the study of doping limits (r2SCAN+rVV10, against HSE06's band edges) gives SrCu2GeS4 [I-42m, tetragonal] an n-type doping limit below the conduction band minimum of 1.32 eV.